DFT results

| formula | symmetry | system | method | result |
|---|---|---|---|---|
| C2H8N4O3 | P21/c | at 1.5 GPa | optB86b-vdW | calculated direct band gap 5.287 eV |
| Fe2Co | P-3m1, trigonal | +2.4% biaxial strain in the (0001) plane | DFT (r2SCAN) | avg. in-plane stress (+ = tension) 9.105 GPa |
| GaAl2Sb3 | P3m1, trigonal | P3m1 order with 33% unlike pairs | MS-B86bl | cell volume per atom 29.8 A^3/atom |
| Ba5Bi2O2 | P4/mmm, tetragonal | - | MS-B86bl | directionally averaged hole effective mass (harmonic mean) 0.195 m_e |
| LaRuZn | P-62m, hexagonal | - | SevenNet-0 (machine-learned potential) | cell volume per atom 20.7 A^3/atom |
| Sr2Mn3Bi2O2 | I4/mmm, tetragonal | spins alternating (100) planes | DFT (PBEsol) | cell volume per atom 19.3 A^3/atom |
| Ba5Bi4 | Cmce, orthorhombic | at 0.5 GPa | hybrid DFT (HSE06) | calculated direct band gap 0.855 eV |
| YGaO3 | R3c | - | hybrid DFT (HSE06) | calculated direct band gap 5.698 eV |